Cr1 Pt1 Rh1 V1 (space group I-4m2, No. 119); r2SCAN meta-GGA; real part of the dielectric constant at a wavelength of 633 nm: 6.3; imaginary part of the dielectric constant at a wavelength of 633 nm: 33